[MACE-MPA-0 (machine-learned potential)] monoclinic Y6Si3TeS2 (C2/m): polycrystalline shear wave velocity = 3.074 km s⁻¹, elastic Debye temperature θD = 349.9 K